DFT results

NbPd8 [#139], (100) surface plane, 16.5 Å thick
functional: DFT-r2SCAN
average nearest-neighbor distance: 2.708 Å
z_max − z_min of the slab's atomic positions: 15.11 Å
shortest interatomic distance: 2.680 Å